Task: estimate the r²SCAN+rVV10 result for Hf2ZrVSe8 [C2/m, no. 12].
Answer: volume per atom 24.9 Å^3/atom

Task: estimate the HSE result for Ni3Sb2 [Ibam] (+1% biaxial strain in the (001) plane).
Answer: volume per atom 15.7 Å^3/atom

Q: What does vdW-DF3-opt2 give for Rh7Ag [Fm-3m, no. 225] (ε_biax = -2.4% in the (001) plane)?
A: The volume per atom is 13.9 Å^3/atom.

Task: estimate the PET-OMat-S (machine-learned potential) result for Hf3Zr3PdSb2 [P-62m, no. 189].
Answer: volume per atom 21.7 Å^3/atom

Q: What does GGA-PBEsol give for Ca4Zn2N2BiSb [I4/mmm, no. 139]?
A: The volume per atom is 19.9 Å^3/atom.

Task: estimate the PET-OMAD-S (machine-learned potential) result for Ta3Pd2 [I4/mmm, no. 139] (ε_biax = +3% in the (100) plane).
Answer: volume per atom 16.7 Å^3/atom

Q: What does GGA-PBEsol give for ZnMnF6 [P312, no. 149]?
A: The volume per atom is 11.2 Å^3/atom.

Q: What does PET-MAD-S 1.6 (machine-learned potential) give for Pb4CdS2Se3 [R3m, no. 160]?
A: The volume per atom is 27.0 Å^3/atom.

Task: estimate the r²SCAN result for CePtSi [I4_1md, no. 109] (at 1.5 GPa).
Answer: volume per atom 20.5 Å^3/atom

Q: What does GGA-PBEsol give for HfTiPt9In [I4/mmm]?
A: The volume per atom is 15.5 Å^3/atom.

Task: estimate the SevenNet-l3i5 (machine-learned potential) result for UCu2P2 [P-3m1] (+1.5% biaxial strain in the (10-10) plane).
Answer: volume per atom 16.9 Å^3/atom

Task: estimate the GGA-PBEsol result for CdHgSSe [P3m1, no. 156].
Answer: volume per atom 26.8 Å^3/atom